Simulation summary

SbB$_{3}$N$_{4}$ (space group Amm2) was studied in rVV10, where its calculated band-gap energy equals 0.0 eV. Within DFT-PBE, LiBi (space group P4/mmm) (at 1 GPa) is found to have a calculated band-gap energy of 0.0 eV. In experiments on LiBi (α, L1_0, P4/mmm) at ambient pressure, the band gap is 0 eV (a metal, no gap).